| Compound | Symmetry | Method | E_form [eV per atom] |
|---|---|---|---|
| Sc₂Ni₂Pb | Cmmm, No. 65 | r²SCAN | -0.5 |
| NaLiB2O3F2 | R32 | r²SCAN | -2.7 |
| Rb2AuICl3 | Cmmm | r²SCAN+rVV10 | -1.4 |
| KLaO₂ | P6₃/mmc, No. 194 | r²SCAN | -2.7 |
| Na₂CuCoF₆ | P2₁/c, No. 14 | r²SCAN | -2.4 |
| FeB-type YNi | - | GGA-PBE | -0.4 |
| LiRh2Al | Fm-3m | GGA-PBEsol | -0.6 |
| VReO₆ | P2₁, No. 4 | r²SCAN+rVV10 | -2.0 |
| gallium ferrite (FeGaO₃) | R3m, No. 160 | r²SCAN+U | -1.8 |
| Mn₄OF₆ | P4₂/nmc, No. 137 | r²SCAN+U | -2.8 |
| HfNbBe₂B₂ | P6₃/mmc, No. 194 | r²SCAN | -0.7 |
| NaTlTe2 | I4/mcm | HSEsol | -0.5 |